Simulation summary

LDA+U run on GeMg6O8 (No. 225) (remark: doubtful) finished: hole effective mass (harmonic mean over directions) = 1.146 m_e
DFT-r2SCAN run on Ag2HgGeTe2S2 (C2) (remark: doubtful: the gap is so narrow that the bands may be inverted) finished: hole effective mass (harmonic mean over directions) = 0.539 m_e
DFT (LDA) run on Cs5F2H4Na (No. 65) finished: hole effective mass (harmonic mean over directions) = 0.654 m_e
DFT-PBEsol run on Cs2AuInH6 (Cm) finished: hole effective mass (harmonic mean over directions) = 1.085 m_e, G_H = 4.12 GPa, isotropic Young's modulus in the Voigt–Reuss–Hill (VRH) scheme = 10.64 GPa, isotropic Poisson ratio (VRH) = 0.291, longitudinal sound speed in the polycrystalline material = 1.709 km s⁻¹
SCAN+rVV10 run on Ge2I6Mg (No. 12) (remark: doubtful) finished: hole effective mass (harmonic mean over directions) = 0.877 m_e
DFT (LDA) run on HfO6ScTa (No. 102) finished: hole effective mass (harmonic mean over directions) = 2.043 m_e
TPSS run on CsCa4As3 (P4/mmm) finished: hole effective mass (harmonic mean over directions) = 0.473 m_e
DFT-PBEsol run on AsB2Ga4N4P (No. 8) finished: hole effective mass (harmonic mean over directions) = 0.297 m_e, G_H = 104.8 GPa, isotropic Young's modulus in the Voigt–Reuss–Hill (VRH) scheme = 260.0 GPa, max. Γ phonon freq. (computed cell) = 838.2 cm⁻¹, mixing energy relative to Ga2BN2P and Ga2BN2As in the Imm2 structure = 1.559 meV/atom, isotropic Poisson ratio (VRH) = 0.241
optB88-vdW run on AsK2Li (No. 160) (remark: doubtful: it relaxed to a cell whose proportions differ from the given one's by over 8%) finished: hole effective mass (harmonic mean over directions) = 0.360 m_e, G_H = 10.77 GPa, isotropic Young's modulus in the Voigt–Reuss–Hill (VRH) scheme = 26.09 GPa, elastic tensor component C11 = 44.20 GPa, elastic tensor component C12 = 12.46 GPa
WC run on AlAuTi (No. 216) (remark: doubtful) finished: hole effective mass (harmonic mean over directions) = 1.861 m_e
DFT-r2SCAN run on F6PbTi (No. 225) finished: hole effective mass (harmonic mean over directions) = 0.688 m_e
DFT-PBEsol run on AuK5O2S (No. 123) (remark: doubtful) finished: hole effective mass (harmonic mean over directions) = 2.143 m_e
r²SCAN+rVV10 run on CoO3Si (No. 51) finished: hole effective mass (harmonic mean over directions) = 2.752 m_e, highest spin moment of any atom = 2.601 μB
HLE17 run on SbNTe (P21/c) (remark: doubtful) finished: hole effective mass (harmonic mean over directions) = 0.337 m_e
DFT (LDA) run on ILiO3 (No. 31) finished: hole effective mass (harmonic mean over directions) = 1.679 m_e
DFT-r2SCAN run on GaAl4P2As3 (I-4m2) finished: hole effective mass (harmonic mean over directions) = 0.279 m_e
DFT (LDA) run on CdO4Sc2 (No. 160) finished: hole effective mass (harmonic mean over directions) = 1.139 m_e
DFT-PBEsol run on Ag2MgS4Sn (No. 82) finished: hole effective mass (harmonic mean over directions) = 0.362 m_e, G_H = 15.41 GPa, isotropic Young's modulus in the Voigt–Reuss–Hill (VRH) scheme = 42.62 GPa, elastic tensor component C11 = 72.21 GPa, elastic tensor component C12 = 55.12 GPa, elastic tensor component C13 = 54.33 GPa
DFT-r2SCAN run on Al3Bi3CsH3K2 (No. 146) finished: hole effective mass (harmonic mean over directions) = 0.139 m_e, max. Γ phonon freq. (computed cell) = 1604 cm⁻¹, mixing energy relative to CsAlBiH and KAlBiH in the P3m1 structure = 5.204 meV/atom
DFT-PBEsol run on Cd4MgSe5 (No. 119) finished: hole effective mass (harmonic mean over directions) = 0.223 m_e, G_H = 15.30 GPa, isotropic Young's modulus in the Voigt–Reuss–Hill (VRH) scheme = 41.72 GPa, elastic tensor component C11 = 76.72 GPa, elastic tensor component C12 = 31.96 GPa
DFT-PBEsol run on AlCdIn3O8Zn (No. 160) (remark: doubtful) finished: hole effective mass (harmonic mean over directions) = 1.287 m_e
DFT-r2SCAN run on Hf2La2O5Se2 (No. 139) finished: hole effective mass (harmonic mean over directions) = 0.583 m_e
DFT-PBEsol run on BaPb2SrO4 (P4/mmm) (remark: doubtful: the gap is so narrow that the bands may be inverted) finished: hole effective mass (harmonic mean over directions) = 0.108 m_e
DFT-r2SCAN run on AgIn2LiSe3Te (No. 1) finished: hole effective mass (harmonic mean over directions) = 0.376 m_e
r²SCAN+D3(BJ) run on AlCa2GaO10Ta2 (No. 5) finished: hole effective mass (harmonic mean over directions) = 2.426 m_e
optB88-vdW run on lithium niobate-type MgO3Ti finished: hole effective mass (harmonic mean over directions) = 1.957 m_e
r²SCAN+D4 run on As2Ba3In2P2 (No. 5) finished: hole effective mass (harmonic mean over directions) = 0.387 m_e, mixing energy relative to Ba3In2P4 and Ba3In2As4 in the C2/c structure = 3.656 meV/atom
DFT-PBEsol run on In3O8ScSr2 (No. 8) (remark: doubtful) finished: hole effective mass (harmonic mean over directions) = 4.929 m_e
LMBJ run on InLiSe2 (No. 115) finished: hole effective mass (harmonic mean over directions) = 0.661 m_e
MN15-L run on BiInTe2 (No. 160) (remark: doubtful) finished: hole effective mass (harmonic mean over directions) = 0.299 m_e
DFT-r2SCAN run on CdF6Si (No. 148) (remark: doubtful) finished: hole effective mass (harmonic mean over directions) = 2.662 m_e
DFT-r2SCAN run on RbNaPtF6 (P312) (remark: doubtful) finished: hole effective mass (harmonic mean over directions) = 8.916 m_e